Computed values

Q: What does rev-vdW-DF2 give for CH3CH2I on Me-amd-precovered Ru(0001) (3.1 Me-amd/nm²) (1.59 nm² cell, Me-amd: N,N'-dimethylacetamidinate) (remark: this method missed its lab check on clean surfaces; the clean surface's cell may differ in width)?
A: The shift in adsorption energy vs. the clean surface (positive if weaker) is 0.83 eV.